Simulation summary

crystal & case & method & remark & result \\
\hline
germanium–hydrogen bond scission in GeH$_3$-H on reaction with HF$_2$⁻ under aqueous conditions & direct mechanism with no adduct intermediate, 3 additional explicit waters, etchant concentration 1 mol/L & ωB97M-V/SMD//B3LYP-D4 & this method missed its lab check & G$_{rel}$ of the reactant complex (RC) at 25 °C, with the infinitely separated reactants set to zero 26.9 kJ/mol; free energy barrier measured from the isolated reactants at 25 °C for forming Ge–F and breaking Ge–H with H transfer 128.3 kJ/mol; relative Gibbs energy of the post-reaction complex (25 °C, separated reactants as zero) 10.4 kJ/mol \\
cleavage of the Y–O bond by H$_2$O$_2$ (O–O bond retained) in water for the Y(OH)F(H$_2$O)-OY(OH)$_2$(H$_2$O) cluster model of Y$_2$O$_3$ & 3 additional explicit H₂O, etchant at 1 mol L⁻¹, path starting with binding of the new group at the metal center & LC-ωPBE-D3(BJ)/SMD//B3LYP-D4 & this method missed its lab check; includes the metal's uptake of water; the metal may hold too few waters; forms with a further bridge, which can be much lower, were left out & G$_{rel}$ of the reactant complex (RC) at 25 °C, with the infinitely separated reactants set to zero -52.2 kJ/mol; Gibbs free energy of the first transition state (Y-O bond formation and H transfer) relative to the separated reactants at 25 °C -35.8 kJ/mol; free energy at 25 °C of the intermediate with the bond unbroken and a new non-aqua ligand on the metal centre, relative to the isolated reactants -76.7 kJ/mol; ΔG(isolated reactants → transition state 2) for cleavage of the Y–O bond at 25 °C -40.5 kJ/mol; relative Gibbs energy of the post-reaction complex (25 °C, separated reactants as zero) -45.5 kJ/mol \\
H$_3$PO$_4$ attack on an Y(OH)$_2$(H$_2$O)-OY(OH)$_2$(H$_2$O) cluster representing Y$_2$O$_3$ with Y–O bond rupture in aqueous medium & 3 additional explicit H₂O, etchant at 1 mol L⁻¹, path starting with binding of the new group at the metal center & PBE0-D3(BJ)/SMD//B3LYP-D4 & this method missed its lab check; includes the metal's uptake of water; the metal may hold too few waters; forms with a further bridge, which can be much lower, were left out & G$_{rel}$ of the reactant complex (RC) at 25 °C, with the infinitely separated reactants set to zero -112.1 kJ/mol; Gibbs free energy of the first intermediate (bond intact, new non-water ligand on the metal) relative to the separated reactants at 25 °C -130.3 kJ/mol; Gibbs free energy change at 25 °C from the separated reactants to the second intermediate, with the bond intact and a new non-water ligand on the metal center -136.4 kJ/mol; G(TS3, Y-O forming) − G(separated reactants) at 25 °C -124.6 kJ/mol; ΔG of INT3 vs. separated reactants (bond intact, new ligand other than H2O on the metal, 25 °C) -130.0 kJ/mol; relative Gibbs energy of TS4 (hydrogen transfer, 25 °C, separated reactants taken as zero) -127.4 kJ/mol \\
H$_3$O⁺-assisted cleavage of the Si–O bond by H$_3$PO$_4$ in water for the Si(OSiH$_3$)(OH)$_2$-OSiH$_3$ cluster model of SiO$_2$ & associative mechanism, 3 additional explicit waters, preformed etchant complex at 1 mol/L & ωB97M-V/SMD//B3LYP-D4 & this method missed its lab check & G$_{rel}$ of the reactant complex (RC) at 25 °C, with the infinitely separated reactants set to zero 20.8 kJ/mol; Gibbs free energy of the first transition state (Si-O bond formation) relative to the separated reactants at 25 °C 60.1 kJ/mol; ΔG(INT1, adduct) at 25 °C relative to separated reactants 53.3 kJ/mol; free energy of the hydrogen-transfer transition state TS2 with respect to the isolated reactants at 25 °C 65.1 kJ/mol; relative free energy at 25 °C of the adduct formed as the second intermediate, with the sum of the isolated reactants set to zero 64.6 kJ/mol; relative Gibbs energy of the post-reaction complex (25 °C, separated reactants as zero) 36.0 kJ/mol \\
acid-promoted hydrolysis of the Sn–N linkage in Sn(OH)$_3$-NHSn(OH)$_3$, a molecular model of surface-oxidised tin nitride, by H$_3$O⁺ in the aqueous phase & hydrolytic pathway, 1 M etchant, 3 added explicit waters & LC-ωPBE-D3(BJ)/SMD//B3LYP-D4 & this method missed its lab check; includes the metal's uptake of water; the metal may hold too few waters; forms with a further bridge, which can be much lower, were left out & G$_{rel}$ of the reactant complex (RC) at 25 °C, with the infinitely separated reactants set to zero -92.2 kJ/mol; relative Gibbs energy of the post-reaction complex (25 °C, separated reactants as zero) -93.1 kJ/mol \\
the aqueous cleavage of the Si-N bond of Si(OH)2-NH in the ring Si(OH)2NH(SiH2NH) (a cluster model of silicon nitride) by HF2⁻ & 3 further explicit waters, etchant at 1 mol/L, associative path & LC-ωPBE-D3(BJ)/SMD//B3LYP-D4 & this method missed its lab check & G$_{rel}$ of the reactant complex (RC) at 25 °C, with the infinitely separated reactants set to zero 22.4 kJ/mol; Gibbs free energy of the first transition state (Si-F bond formation) relative to the separated reactants at 25 °C 44.1 kJ/mol; free energy ΔG of the reaction intermediate referenced to infinitely separated reactants (adduct, 25 °C) -62.8 kJ/mol; ΔG(isolated reactants → transition state 2) for cleavage of the Si–N bond at 25 °C -46.9 kJ/mol; relative Gibbs energy of the post-reaction complex (25 °C, separated reactants as zero) -101.8 kJ/mol \\
aqueous oxidation of the Si-Si bond of SiH2(OH)-SiH2CH3 (a cluster model of carbon-doped silicon) by HO2⁻ & stepwise oxidative pathway, 1 M etchant, 3 added explicit waters & PBE0-D3(BJ)/SMD//B3LYP-D4 & this method missed its lab check & G$_{rel}$ of the reactant complex (RC) at 25 °C, with the infinitely separated reactants set to zero -12.1 kJ/mol; Gibbs free energy of the first transition state (Si-O bond formation) relative to the separated reactants at 25 °C 26.1 kJ/mol; free energy ΔG of the reaction intermediate referenced to infinitely separated reactants (adduct, 25 °C) 7.3 kJ/mol; G(TS2) − G(separated reactants) for Si–O bond making, Si–Si and O–O bond breaking and H transfer at 25 °C 22.8 kJ/mol; relative Gibbs energy of the post-reaction complex (25 °C, separated reactants as zero) -535.7 kJ/mol \\
cleavage of the SiF$_2$-Si backbond by HF$_2$⁻ in water on an edge of the H-capped Si10 cage model of Si(100) & 3 additional explicit water molecules, 1 M etchant, associative mechanism & ωB97M-V/SMD//B3LYP-D4 & this method missed its lab check & G$_{rel}$ of the reactant complex (RC) at 25 °C, with the infinitely separated reactants set to zero 20.1 kJ/mol; Gibbs free energy of the first transition state (Si-F bond formation) relative to the separated reactants at 25 °C 22.0 kJ/mol; ΔG(INT1, adduct) at 25 °C relative to separated reactants -3.9 kJ/mol; second-intermediate free energy referenced to the free reactants (bond broken, entering group bonded to the centre, 25 °C) 30.1 kJ/mol; relative Gibbs energy of the third transition state (hydrogen transfer, 25 °C, separated reactants = 0) 33.3 kJ/mol; relative Gibbs energy of the post-reaction complex (25 °C, separated reactants as zero) -125.6 kJ/mol \\